## TiCuB (space group P-3m1), -3% (0001) biaxial strain
MS-PBEl results
remark: doubtful: the average over energy may be far from the value at the Fermi level itself, and can even change the other way
density of states within about 0.2 eV of the Fermi energy: 0.531 states/eV per atom